Simulation summary

Calculations on monoclinic Al1 Li4 O6 Os1 (#5) with r²SCAN yield an energy offset ΔE to the next same-spin valence band of 0.13 eV.

With r²SCAN+U, we obtain for trigonal F9 K3 Mg2 Ni1 (#164) an energy offset ΔE to the next same-spin valence band of 0.00 eV.

Calculations on orthorhombic F6 Fr1 Ni1 V1 (#74) with r²SCAN+U yield an energy offset ΔE to the next same-spin valence band of 0.01 eV.

Calculations on Sr3FeTa2O9 (C2/m) with r²SCAN+U yield an energy offset ΔE to the next same-spin valence band of 1.30 eV.

With r²SCAN, we obtain for orthorhombic Fe2 S2 Tl1 (#63) an energy offset ΔE to the next same-spin valence band of 0.58 eV.

With r²SCAN, we obtain for triclinic O7 P2 Re1 (#2) an energy offset ΔE to the next same-spin valence band of 0.00 eV.

Calculations on YWO4 (C2) with r²SCAN+U yield an energy offset ΔE to the next same-spin valence band of 0.55 eV.

Calculations on CeUVO6 (P-31c) with r²SCAN+U yield an energy offset ΔE to the next same-spin valence band of 0.00 eV and an absolute energy difference between the majority- and minority-spin VBMs of 2.36 eV.

Calculations on tetragonal F6 Hg1 Na1 Rb2 (#87) with r²SCAN yield an energy offset ΔE to the next same-spin valence band of 0.80 eV and an absolute energy difference between the majority- and minority-spin VBMs of 0.22 eV.

Calculations on monoclinic Fe1 O5 Pu1 Sr1 (#15) with r²SCAN+U yield an energy offset ΔE to the next same-spin valence band of 0.06 eV.

Calculations on double perovskite Ca2MnWO6 with r²SCAN+U yield an energy offset ΔE to the next same-spin valence band of 0.00 eV.

With r²SCAN+U, we obtain for Rb3UF7 (Cm) an energy offset ΔE to the next same-spin valence band of 0.07 eV.

Calculations on triclinic F6 Pu1 Ti1 (#2) with r²SCAN+U yield an energy offset ΔE to the next same-spin valence band of 0.15 eV.

Calculations on monoclinic Ba1 Cl5 Mn1 (#9) with r²SCAN+U+rVV10 yield an energy offset ΔE to the next same-spin valence band of 0.00 eV.

With r²SCAN+rVV10, we obtain for orthorhombic Cs1 Gd1 S4 Si1 (#19) an energy offset ΔE to the next same-spin valence band of 0.00 eV.

With r²SCAN, we obtain for CsZnF4 (C2/c) an energy offset ΔE to the next same-spin valence band of 0.00 eV.

Calculations on cubic Ba2 Gd1 O6 Ru1 (#225) with r²SCAN yield an energy offset ΔE to the next same-spin valence band of 0.21 eV.

With r²SCAN+U, we obtain for monoclinic Mn1 O6 Te1 Zn2 (#15) an energy offset ΔE to the next same-spin valence band of 0.18 eV.

Calculations on Ca3Cu2O4Br2 (I4/mmm) with r²SCAN+rVV10 yield an energy offset ΔE to the next same-spin valence band of 0.00 eV.

Calculations on tetragonal Fe1 Ge1 O6 Sb1 (#102) with r²SCAN+U yield an energy offset ΔE to the next same-spin valence band of 0.26 eV.

With r²SCAN, we obtain for monoclinic Ba1 Ca1 Co1 N2 (#12) an energy offset ΔE to the next same-spin valence band of 0.47 eV.

With r²SCAN+U, we obtain for monoclinic Mn1 Ni1 O7 P2 (#5) an energy offset ΔE to the next same-spin valence band of 0.59 eV.

With r²SCAN+U, we obtain for rhombohedral Bi2 Fe1 O6 Zn1 (#146) an energy offset ΔE to the next same-spin valence band of 0.03 eV.

With r²SCAN+U+rVV10, we obtain for cubic C3H3LiMnO6 (#198) an energy offset ΔE to the next same-spin valence band of 0.00 eV.

Calculations on Cs3Ac2NpSe6 (C2/m) with r²SCAN+rVV10 yield an energy offset ΔE to the next same-spin valence band of 0.01 eV.

Calculations on hexagonal Mn4 O12 Ra1 Sr3 (#187) with r²SCAN+U yield an energy offset ΔE to the next same-spin valence band of 0.09 eV.

Calculations on monoclinic La2 S6 Sc1 Ti1 (#14) with r²SCAN yield an energy offset ΔE to the next same-spin valence band of 0.00 eV.

Calculations on KTl2PuF6 (C2/m) with r²SCAN yield an energy offset ΔE to the next same-spin valence band of 0.21 eV.

Calculations on Li5RuO5 (C2/m) with r²SCAN yield an energy offset ΔE to the next same-spin valence band of 0.02 eV.

With r²SCAN+rVV10, we obtain for monoclinic K2 Mn1 Se6 Zr2 (#12) an energy offset ΔE to the next same-spin valence band of 0.05 eV.

With r²SCAN+U, we obtain for triclinic Ca1 O4 V2 (#1) an energy offset ΔE to the next same-spin valence band of 0.07 eV.

Calculations on monoclinic C4H6MnN6O3 (#14) with r²SCAN+rVV10 yield an energy offset ΔE to the next same-spin valence band of 0.00 eV.